First-principles data

Q: What does DFT-r2SCAN give for a 2D sheet of MoSe2 (-1% biaxial strain in its plane)?
A: The ionization potential is 5.52 eV.

Q: What does DFT-PBEsol give for tetragonal ordered Hf0.5Ti0.5S2 (P-4m2)?
A: The theoretical smallest direct gap is 0.305 eV.